DFT results

With r²SCAN, we obtain for Ti4Sn2BN in P-3m1 a ΔHf of -0.86 eV/atom. Calculations on SrNi6Si4 in P-6m2 with r²SCAN yield a ΔHf of -0.51 eV/atom. With r²SCAN, we obtain for Sr2Au4GaAl3 in P-4m2 a ΔHf of -0.68 eV/atom. Calculations on Sc3RhB7 in Cmcm with r²SCAN yield a ΔHf of -0.79 eV/atom. Calculations on Sc11Pd4Al9 in Cmmm with r²SCAN yield a ΔHf of -0.68 eV/atom. Calculations on Pt2Cm5O12 in C2/m with r²SCAN yield a ΔHf of -2.60 eV/atom. With r²SCAN, we obtain for Li8PuO6 in R-3 a ΔHf of -2.29 eV/atom. With r²SCAN, we obtain for Mn2SnS4 in Fd-3m a ΔHf of -0.80 eV/atom. Calculations on TaRhPd in I4mm with r²SCAN yield a ΔHf of -0.49 eV/atom. Calculations on La11Rh4In9 in Cmmm with r²SCAN yield a ΔHf of -0.76 eV/atom. Calculations on SrCu4Ge2 in Cmmm with r²SCAN yield a ΔHf of -0.22 eV/atom. Calculations on RbKMnF4 in I4mm with r²SCAN+U yield a ΔHf of -3.00 eV/atom. Calculations on Ra2Fe2OSe2F2 in I4/mmm with r²SCAN yield a ΔHf of -2.23 eV/atom. Calculations on K5Na3I8 in R-3m with r²SCAN+rVV10 yield a ΔHf of -1.60 eV/atom. With r²SCAN+rVV10, we obtain for Au2Te3Se in P-1 a ΔHf of -0.04 eV/atom. Calculations on Ir3PtGe6 in R3 with r²SCAN yield a ΔHf of -0.25 eV/atom. Calculations on CsUWO6 in Imma with r²SCAN+U yield a ΔHf of -2.77 eV/atom. Calculations on LuCuW2O8 in P2/c with r²SCAN yield a ΔHf of -2.45 eV/atom. With r²SCAN, we obtain for YMnIrGe2 in I-4m2 a ΔHf of -0.77 eV/atom. Calculations on Ca3AgZn2 in P4/mmm with r²SCAN yield a ΔHf of -0.24 eV/atom. Calculations on Sc2Ir3Si in R-3m with r²SCAN yield a ΔHf of -1.05 eV/atom. Calculations on LaCo in P6_3/mmc with r²SCAN yield a ΔHf of -0.07 eV/atom. With r²SCAN+rVV10, we obtain for C8H6Cl2LiN2O5 in P-1 a ΔHf of -0.54 eV/atom. Calculations on SrPtPuO6 in P-31c with r²SCAN yield a ΔHf of -2.15 eV/atom. With r²SCAN+rVV10, we obtain for C8H20Br2N2 in P2_1/c a ΔHf of -0.21 eV/atom. Calculations on Mn5C2 in C2/c with r²SCAN yield a ΔHf of 0.00 eV/atom. With r²SCAN+rVV10, we obtain for Cs3RbPo2 in P-4m2 a ΔHf of -1.09 eV/atom. With r²SCAN, we obtain for MgTiNiZn in F-43m a ΔHf of -0.21 eV/atom. Calculations on Sc3GaO in P6_3/mmc with r²SCAN yield a ΔHf of -1.61 eV/atom. With r²SCAN, we obtain for HgInF in P4/nmm a ΔHf of -1.23 eV/atom. Calculations on C4H6NiO6 in P21/c with r²SCAN+U+rVV10 yield a ΔHf of -0.87 eV/atom. Calculations on K2NpHfO6 in Fm-3m with r²SCAN yield a ΔHf of -3.04 eV/atom.